At the r²SCAN+rVV10 level, HfCuGeAs [P4/nmm] shows a calculated bandgap of 0.0 eV.

At the HSE06+D3 level, CdBe4Te5 [I-4] shows a calculated bandgap of 2.7 eV.